Simulation summary

HSE06 hybrid DFT gives RbKAl2F8 [Cmmm] (remark: doubtful: it includes the strain energy of another functional's geometry) an energy relative to the composition-weighted average of KAlF4 and RbAlF4 in their P4/mbm forms of 1.263 meV/atom.